Calculated properties

[DFT-r2SCAN] Tc₂Mo₂C₃ in P-6m2, (20-21) slab: surface energy = 3.28 J/m²
[DFT-r2SCAN] CrAlO₃ in R3c, (11-23) slab (remark: may be polar): surface energy = 2.09 J/m²
[DFT-r2SCAN] Fe₂Ni₁₁O₁₄ in P-1, (1-10) slab: surface energy = 1.21 J/m²
[DFT-r2SCAN] Hf₂₂UMgO₂₄N₁₆ in P1, (02-1) slab: surface energy = 1.21 J/m²
[DFT-r2SCAN] Zr₄Hf₅N₁₀ in P6₃/mmc, (0001) slab: surface energy = 0.29 J/m²
[DFT-r2SCAN] ZnPt₇ in Fm-3m, (331) slab: surface energy = 1.90 J/m²
[DFT-r2SCAN] Ru₂Ni₁₃Y₃ in Cmmm, (510) slab: surface energy = 2.14 J/m²
[DFT-r2SCAN] CaB4O7 in Pmn21, (210) surface: surface energy = 1.21 J/m²
[DFT-r2SCAN] Zn₃Be₁₂Cu₈Ti₂Sc₄ in I4/mmm, (101) slab: surface energy = 2.06 J/m²
[DFT-r2SCAN] Zr₂TlS₄ in P2₁/m, (001) slab, another cut: surface energy = 0.22 J/m²
[r²SCAN+rVV10] K3GaSb2 in Ibam, (011) surface: surface energy = 0.34 J/m²
[r²SCAN+rVV10] InBF₄ in Pnma, (201) slab: surface energy = 0.21 J/m²
[r²SCAN+rVV10] SnIn₂MgN₄ in I-4, (100) slab: surface energy = 1.42 J/m²
[DFT-r2SCAN] Pt₅Ni₃P₃ in I4₁md, (107) slab, no spin: surface energy = 1.29 J/m²
[r²SCAN+rVV10] RbNbSeS in P63mc, (11-22) surface: surface energy = 0.79 J/m²
[DFT-r2SCAN] Al₂Ir₃Ru₂ZrHf₂LiSi in P3m1, (10-13) slab (remark: may be polar): surface energy = 2.28 J/m²
[r²SCAN+U+rVV10] CuN₂O₆ in P4₁2₁2, (203) slab: surface energy = 0.02 J/m²
[r²SCAN+rVV10] ordered In₀.₃Al₀.₇Sb in C222, (101) slab: surface energy = 0.69 J/m²
[DFT-r2SCAN] RhInSc₆Bi₈Sr₁₆O₄₈ in P-1, (010) slab (remark: may be polar): surface energy = 1.24 J/m²
[DFT-r2SCAN] Sr₂GeVO₆ in I4/mmm, (101) slab: surface energy = 0.79 J/m²
[DFT-r2SCAN] Cd₂OSe in I-42d, (110) slab: surface energy = 0.54 J/m²
[DFT-r2SCAN] MoTe₁₅O₄₈ in R-3, (01-12) slab: surface energy = 1.41 J/m²
[DFT-r2SCAN] GaV₅C₂ in Immm, (103) slab: surface energy = 2.58 J/m²
[DFT-r2SCAN] TaZrBa₂O₆ in Fm-3m, (110) slab: surface energy = 1.49 J/m²
[DFT-r2SCAN] RhGaO₃ in R-3, (0001) slab: surface energy = 1.09 J/m²
[DFT-r2SCAN] Ga₆PtRb in P4/mmm, (001) slab: surface energy = 0.69 J/m²
[DFT-r2SCAN] GaZr₂Si₃ in Pmma, (101) slab: surface energy = 1.62 J/m²
[DFT-r2SCAN] Ni9SiTe2 in I4/mmm, (116) surface, no spin: surface energy = 1.19 J/m²
[DFT-r2SCAN] Ga₂₄Zn₃N₂₇H₂ in R3m, (10-14) slab: surface energy = 1.74 J/m²
[r²SCAN+rVV10] chalcopyrite GaLiSe₂, (211) slab: surface energy = 0.66 J/m²
[DFT-r2SCAN] GaNi₃Si₅ in Imm2, (031) slab, no spin: surface energy = 1.27 J/m²
[DFT-r2SCAN] pyrochlore Zr₂Sm₂O₇, (211) slab: surface energy = 1.78 J/m²